| Compound | Case | Theory | Remark | Result |
|---|---|---|---|---|
| F-terminated diamond(111) with a Lu3Si5 overlayer | - | r2SCAN with HSE06 band edges | this method failed its lab check | φ_Bn 1.19 eV; φ_Bp 4.11 eV |
| BAs(001) with a TaB overlayer | - | r²SCAN | - | interfacial energy γ 2.62 J/m^2 |
| hexagonal C(0001) on thortveitite-type In2Si2O7(110) | - | r2SCAN+rVV10 | this method failed a lab check: work of separation | work of separation 0.33 J/m^2 |
| largely disordered BeTi/amorphous Al2O3, with 2 O/nm² at the interface | - | r²SCAN | a learned potential made the glass | Φ_m,vac (separated metal slab) 3.766 eV; W_sep (unrelaxed) 3.666 J/m^2 |
| tetragonal TiAl(101) on orthorhombic Al2TiO5(011) | - | r2SCAN+rVV10 | - | shortest distance across the interface 2.01 Å; interface dipole potential 0.77 eV |
| crystalline Ti3WC4/amorphous Al2O3, with 2 O/nm² at the interface | - | r²SCAN | a learned potential made the glass | Φ_m,vac (separated metal slab) 5.275 eV; W_sep (unrelaxed) 2.068 J/m^2 |
| cubic SrF2(111) on hexagonal WN(10-10) | - | r2SCAN+rVV10 | this method missed its lab check | film's out-of-plane static permittivity 6.41 |
| cubic Sr3SnO(100) on tetragonal HfO2(001) | - | r2SCAN+rVV10 | - | shortest distance across the interface 2.31 Å; interface dipole potential -1.25 eV |
| Pm-3m Fe4N(100) on C2/c Y2MoO6(100) | - | r2SCAN+rVV10 | - | shortest distance across the interface 1.83 Å; interface dipole potential 0.02 eV |
| AgMg(110)/tetragonal zirconia-type ZrO2(101) | - | r2SCAN+rVV10 with HSE06 band edges | - | φ_Bn 1.10 eV |
| amorphous Ti0.7Ga0.3O1.85 deposited on Si | - | dielectric-dependent PBE0 | a learned potential made the glass; this method failed its lab check | theoretical band gap of the dielectric 5.020 eV |
| δ-NbN(100) on chalcopyrite CuAlTe2(001) | - | r2SCAN+rVV10 | - | shortest distance across the interface 3.00 Å; interface dipole potential -1.65 eV |
| tetragonal TaO2(110) on tetragonal Sr3Ti2O7(001) | - | r2SCAN+rVV10 | this method failed a lab check: work of separation | work of separation 1.24 J/m^2 |
| tetragonal Ta2B(001) on rock-salt NiO(100) | - | r2SCAN+rVV10 | - | shortest distance across the interface 2.11 Å; interface dipole potential 1.54 eV |
| largely disordered Ca3Sc/amorphous Al2O3, with 4.5 O/nm² at the interface | - | r2SCAN with HSE06 band edges | a learned potential made the glass; doubtful | φ_Bp 5.197 eV |
| boron occupying Ge or Si lattice sites at the interface of Si0.5Ge0.5 on (111)-oriented silicon | at a coverage of 1.95 × 10¹⁴ atoms cm⁻² | r²SCAN | the alloy is an ordered stand-in | segregation energy from bulk Si -0.25 eV; E_seg (relative to bulk Si0.5Ge0.5) 0.05 eV; energy to move the dopant from the silicon interior to the Si0.5Ge0.5 interior -0.30 eV |
| In_Si at the GaP/Si(001) heterointerface | at a coverage of 1.69 × 10¹⁴ atoms cm⁻² | HSE06 | - | energy change on moving the impurity from the main interface site to a substitutional site in the silicon interior 0.91 eV; energy change on moving the impurity from the main interface site to a substitutional site in the first silicon atomic layer 0.00 eV |
| Pd(111)/ZnF2(110) | - | r2SCAN+rVV10 | - | equilibrium interfacial distance d_0 1.92 Å |
| I-42d CdSnAs2(110) on P-4m2 InGaAs2(100) [zincblende (110)] | - | HSE06 | not checked against measurements | band offset VBM(CdSnAs2) − VBM(InGaAs2) 0.01 eV; band offset CBM(CdSnAs2) − CBM(InGaAs2) -0.39 eV |
| W substituting for Ti at the Ti5Si3(0001)/Si(111) interface | at a coverage of 1.95 × 10¹⁴ atoms cm⁻² | HSE06 | an idealized interface; the same calculation in r2SCAN failed its lab check | electron barrier height 0.61 eV; Φ_Bp 0.55 eV |
| orthorhombic W2C(101) on trigonal Pr2O2Se(0001) | - | r2SCAN+rVV10 | - | shortest distance across the interface 1.98 Å; interface dipole potential 1.75 eV |
| NbSi2 on In2AsP(110) | - | r²SCAN | - | interfacial energy γ 1.43 J/m^2 |
| Pbca HfO2(010) on 4H SiC(11-20) | - | r2SCAN+rVV10 | - | work of separation 4.31 J/m^2; shortest distance across the interface 1.66 Å; interface dipole potential -0.27 eV |
| monoclinic BaBiO3(111)/tetragonal AlInAs2(112) [zincblende (110)] heterostructure | - | r2SCAN+rVV10 with HSE06 band edges | - | band offset VBM(BaBiO3) − VBM(AlInAs2) -0.53 eV; band offset CBM(BaBiO3) − CBM(AlInAs2) -1.34 eV |